## Pd2MgCa2 [Immm], (100) slab, 10.8 Å thin film
SCAN+rVV10 results
density of states N(E) averaged over approximately EF ± 0.2 eV: 0.456 states/eV per atom

## Y6CoCu5 [Immm], (001) surface, 21.6 Å film
r2SCAN+rVV10 results
density of states N(E) averaged over approximately EF ± 0.2 eV: 0.737 states/eV per atom

## YPd7Si2 [I4/mmm], (100) surface, 4.0 Å film
r²SCAN results
density of states N(E) averaged over approximately EF ± 0.2 eV: 0.432 states/eV per atom

## In3CuAu2Y2Ca [Amm2], (110) slab, 7.1 Å thin film
PBEsol results
remark: doubtful
density of states N(E) averaged over approximately EF ± 0.2 eV: 0.548 states/eV per atom

## Nb8TaTi2 [C2/m], (001) slab, 12.3 Å thin film
HSE06 results
density of states N(E) averaged over approximately EF ± 0.2 eV: 1.059 states/eV per atom

## Zn3Pt [I4/mmm], (100) slab, 5.6 Å thin film
PBEsol results
remark: doubtful
density of states N(E) averaged over approximately EF ± 0.2 eV: 0.329 states/eV per atom

## Ti5Si [R32]
HSE06 results
density of states N(E) averaged over approximately EF ± 0.2 eV: 0.468 states/eV per atom

## Pd2Ag2Al [I4/mmm]
HSEsol results
density of states N(E) averaged over approximately EF ± 0.2 eV: 0.202 states/eV per atom

## IrTi3 [Immm]
r²SCAN results
density of states N(E) averaged over approximately EF ± 0.2 eV: 0.984 states/eV per atom
Fermi-surface average of vF: 2.910 10⁵ m/s

## Y2Cu2Ga [Cmmm], (110) surface, 11.6 Å film
r²SCAN results
density of states N(E) averaged over approximately EF ± 0.2 eV: 0.582 states/eV per atom

## Ti2CoZn [P4/mmm], (110) surface, 4.2 Å film
SOGGA results
density of states N(E) averaged over approximately EF ± 0.2 eV: 1.433 states/eV per atom

## InTi4, (010) film, film thickness ca. 8 Å, Miller indices {001} in the underlying tetragonal lattice, Sn substitution at the outermost In positions
PBEsol results
density of states N(E) averaged over approximately EF ± 0.2 eV: 1.469 states/eV per atom
spin polarisation of the electronic states near the Fermi level: 4.58 %
largest local magnetic moment (spin contribution): 0.385 μ_B